DFT results

- Ti$_4$HfN$_5$ (I4/mmm): DFT-HSE06 density of states within about 0.2 eV of the Fermi level 0.327 states/eV per atom
- PtCo$_2$La$_6$ (P-31m), on the lattice of La6Co2Ni: DFT-HSE06 density of states within about 0.2 eV of the Fermi level 0.703 states/eV per atom
- PdFe$_2$Mn$_3$ (P3m1), on the lattice of Mn3Fe2Ni: DFT-HSE06 density of states within about 0.2 eV of the Fermi level 0.406 states/eV per atom, spin polarisation near the Fermi level -41.21 %, largest spin moment on one atom 4.200 μB
- Sn$_2$AuSrGe (I4mm): DFT-r2SCAN density of states within about 0.2 eV of the Fermi level 0.235 states/eV per atom
- Ir$_2$V (Cmcm): LDA (VWN) density of states within about 0.2 eV of the Fermi level 0.966 states/eV per atom
- Cd$_3$MgSe$_3$Te (Pmm2), -1% biaxial strain in the (001) plane: DFT-PBEsol density of states within about 0.2 eV of the Fermi level 0.198 states/eV per atom, energy relative to the unstrained cell 1.817 meV/atom, mean in-plane stress, positive in tension -1.155 GPa
- AlZr$_3$N (Cmcm), +1.5% uniaxial strain along [001]: DFT-r2SCAN density of states within about 0.2 eV of the Fermi level 0.514 states/eV per atom, energy relative to the unstrained cell 2.598 meV/atom, uniaxial stress, positive in tension 3.101 GPa
- A15 Nb3Si (Pm-3n), +2.4% biaxial strain in the (111) plane: rSCAN density of states within about 0.2 eV of the Fermi level 1.235 states/eV per atom
- YHfTi2N4 (P2/m): DFT-PBEsol density of states within about 0.2 eV of the Fermi level 0.370 states/eV per atom
- BiPd (Pmma): vdW-DF2 density of states within about 0.2 eV of the Fermi level 0.549 states/eV per atom
- Ni$_3$Co (P-6m2), +1.5% biaxial strain in the (0001) plane, other dimensions held: DFT-HSE06 (remark: doubtful: the average over energy may be far from the value at the Fermi level itself, and can even change the other way) density of states within about 0.2 eV of the Fermi level 0.461 states/eV per atom
- PdRhP (P4/nmm), on the lattice of RhPdAs: DFT-HSE06 density of states within about 0.2 eV of the Fermi level 0.136 states/eV per atom, shear modulus (Hill average) 42.33 GPa, Young's modulus (Hill average) 111.3 GPa, elastic constant C11 173.6 GPa, elastic constant C12 98.33 GPa, elastic constant C13 34.64 GPa